Simulation summary

Within DFT (PBEsol), tetragonal Cd₂MgBeTe₄ (space group P-42m) (-1.6% biaxial strain in the (001) plane) is found to have a volume of 30.2 Å³ per atom.
Within HSE06 hybrid DFT, PtPdAgIn (space group Cmm2) is found to have a volume of 16.8 Å³ per atom.